Na2InAlF6 in R3 by r²SCAN → ⟨V_Bader⟩(Na) 8.4 Å^3, ⟨V_Bader⟩(In) 28.6 Å^3, ⟨V_Bader⟩(Al) 3.0 Å^3, ⟨V_Bader⟩(F) 15.7 Å^3
Li3CeTh2Te6 in C2/m, #12 by r2SCAN+rVV10 → ⟨V_Bader⟩(Li) 4.2 Å^3, ⟨V_Bader⟩(Ce) 23.1 Å^3, ⟨V_Bader⟩(Th) 25.0 Å^3, ⟨V_Bader⟩(Te) 44.9 Å^3
TlZnInF6 in Imma by r²SCAN → ⟨V_Bader⟩(Tl) 33.9 Å^3, ⟨V_Bader⟩(Zn) 8.4 Å^3, ⟨V_Bader⟩(In) 11.2 Å^3, ⟨V_Bader⟩(F) 15.4 Å^3
Ba2Ag3In in Cm by r²SCAN → ⟨V_Bader⟩(Ba) 29.1 Å^3, ⟨V_Bader⟩(Ag) 28.9 Å^3, ⟨V_Bader⟩(In) 30.5 Å^3
MgPd3B in P4/mbm, #127 by r²SCAN → ⟨V_Bader⟩(Mg) 5.9 Å^3, ⟨V_Bader⟩(Pd) 19.4 Å^3, ⟨V_Bader⟩(B) 6.5 Å^3
Al4B6O15 in R3, #146 by r²SCAN → ⟨V_Bader⟩(Al) 3.1 Å^3, ⟨V_Bader⟩(B) 1.5 Å^3, ⟨V_Bader⟩(O) 14.5 Å^3
FrRbTiSe3 in C2/m, #12 by r2SCAN+rVV10 → ⟨V_Bader⟩(Fr) 44.9 Å^3, ⟨V_Bader⟩(Rb) 29.7 Å^3, ⟨V_Bader⟩(Ti) 11.2 Å^3, ⟨V_Bader⟩(Se) 44.3 Å^3
Mg12Ga6Al in R-3, #148 by r²SCAN → ⟨V_Bader⟩(Mg) 8.3 Å^3, ⟨V_Bader⟩(Ga) 36.2 Å^3, ⟨V_Bader⟩(Al) 56.2 Å^3
Zr4Fe in I4/m by r²SCAN → ⟨V_Bader⟩(Zr) 20.4 Å^3, ⟨V_Bader⟩(Fe) 21.0 Å^3
Bi2Ge3S6 in R3m, #160 by r2SCAN+rVV10 → ⟨V_Bader⟩(Bi) 21.8 Å^3, ⟨V_Bader⟩(Ge) 18.3 Å^3, ⟨V_Bader⟩(S) 25.7 Å^3
RbYMo2O8 in P-3m1 by r²SCAN → ⟨V_Bader⟩(Rb) 26.7 Å^3, ⟨V_Bader⟩(Y) 12.7 Å^3, ⟨V_Bader⟩(Mo) 11.6 Å^3, ⟨V_Bader⟩(O) 20.0 Å^3
RuSi in C2/m by r²SCAN → ⟨V_Bader⟩(Ru) 15.3 Å^3, ⟨V_Bader⟩(Si) 10.1 Å^3
TiVGaC in P-6m2, #187 by r²SCAN → ⟨V_Bader⟩(Ti) 9.4 Å^3, ⟨V_Bader⟩(V) 9.7 Å^3, ⟨V_Bader⟩(Ga) 19.6 Å^3, ⟨V_Bader⟩(C) 11.6 Å^3
K3Tb2DyO6 in C2/m, #12 by r²SCAN → ⟨V_Bader⟩(K) 18.6 Å^3, ⟨V_Bader⟩(Tb) 14.3 Å^3, ⟨V_Bader⟩(Dy) 13.8 Å^3, ⟨V_Bader⟩(O) 16.0 Å^3
Ir2NbSi in Cmcm, #63 by r²SCAN → ⟨V_Bader⟩(Ir) 18.9 Å^3, ⟨V_Bader⟩(Nb) 12.7 Å^3, ⟨V_Bader⟩(Si) 8.6 Å^3
Ca2PdPtZn in Imm2 by r²SCAN → ⟨V_Bader⟩(Ca) 14.2 Å^3, ⟨V_Bader⟩(Pd) 26.8 Å^3, ⟨V_Bader⟩(Pt) 30.5 Å^3, ⟨V_Bader⟩(Zn) 19.4 Å^3
BaCu2Al2 in I4/mmm, #139 by r²SCAN → ⟨V_Bader⟩(Ba) 27.3 Å^3, ⟨V_Bader⟩(Cu) 27.6 Å^3, ⟨V_Bader⟩(Al) 12.7 Å^3
Nb6OsPt in Pm-3, #200 by r²SCAN → ⟨V_Bader⟩(Nb) 15.0 Å^3, ⟨V_Bader⟩(Os) 24.0 Å^3, ⟨V_Bader⟩(Pt) 23.5 Å^3
LaZnAl11O19 in P63mc, #186 by r²SCAN → ⟨V_Bader⟩(La) 17.5 Å^3, ⟨V_Bader⟩(Zn) 9.7 Å^3, ⟨V_Bader⟩(Al) 3.2 Å^3, ⟨V_Bader⟩(O) 12.4 Å^3
CsCaICl2 in P4/mmm by r2SCAN+rVV10 → ⟨V_Bader⟩(Cs) 40.9 Å^3, ⟨V_Bader⟩(Ca) 13.2 Å^3, ⟨V_Bader⟩(I) 50.6 Å^3, ⟨V_Bader⟩(Cl) 37.0 Å^3
Sr2Au3 in Cmcm, #63 by r²SCAN → ⟨V_Bader⟩(Sr) 20.0 Å^3, ⟨V_Bader⟩(Au) 32.3 Å^3
Rb2SiAs2 in Ibam, #72 by r2SCAN+rVV10 → ⟨V_Bader⟩(Rb) 30.4 Å^3, ⟨V_Bader⟩(Si) 13.6 Å^3, ⟨V_Bader⟩(As) 41.9 Å^3
Cs3BiSe3 in P213, #198 by r2SCAN+rVV10 → ⟨V_Bader⟩(Cs) 39.8 Å^3, ⟨V_Bader⟩(Bi) 37.5 Å^3, ⟨V_Bader⟩(Se) 44.8 Å^3
La4GeTe2Se in P2/m by r2SCAN+rVV10 → ⟨V_Bader⟩(La) 24.3 Å^3, ⟨V_Bader⟩(Ge) 36.9 Å^3, ⟨V_Bader⟩(Te) 42.5 Å^3, ⟨V_Bader⟩(Se) 34.2 Å^3
La3Pd2Ga9 in Immm by r²SCAN → ⟨V_Bader⟩(La) 21.8 Å^3, ⟨V_Bader⟩(Pd) 20.8 Å^3, ⟨V_Bader⟩(Ga) 18.8 Å^3
Ni5In3 in Cmmm by r²SCAN → ⟨V_Bader⟩(Ni) 13.0 Å^3, ⟨V_Bader⟩(In) 15.4 Å^3
La4Al3Si in Pmm2, #25 by r²SCAN → ⟨V_Bader⟩(La) 27.5 Å^3, ⟨V_Bader⟩(Al) 28.7 Å^3, ⟨V_Bader⟩(Si) 34.3 Å^3
Ba2PtGa in P21/m, #11 by r²SCAN → ⟨V_Bader⟩(Ba) 31.6 Å^3, ⟨V_Bader⟩(Pt) 37.1 Å^3, ⟨V_Bader⟩(Ga) 30.2 Å^3
FePdPtAu in P4mm, #99 by r²SCAN → ⟨V_Bader⟩(Fe) 9.9 Å^3, ⟨V_Bader⟩(Pd) 16.0 Å^3, ⟨V_Bader⟩(Pt) 17.5 Å^3, ⟨V_Bader⟩(Au) 17.4 Å^3
Ba2In4GaGe3 in P-4m2, #115 by r²SCAN → ⟨V_Bader⟩(Ba) 28.7 Å^3, ⟨V_Bader⟩(In) 26.0 Å^3, ⟨V_Bader⟩(Ga) 24.9 Å^3, ⟨V_Bader⟩(Ge) 28.1 Å^3
C6H18Cl2MnN18O4 in P3, #143 by r2SCAN+rVV10 → ⟨V_Bader⟩(Mn) 10.8 Å^3, ⟨V_Bader⟩(C) 6.4 Å^3, ⟨V_Bader⟩(O) 15.9 Å^3, ⟨V_Bader⟩(N) 13.1 Å^3, ⟨V_Bader⟩(H) 3.8 Å^3, ⟨V_Bader⟩(Cl) 19.1 Å^3
Ti3Ir2Pt in P4/mmm, #123 by r²SCAN → ⟨V_Bader⟩(Ti) 9.3 Å^3, ⟨V_Bader⟩(Ir) 20.6 Å^3, ⟨V_Bader⟩(Pt) 21.5 Å^3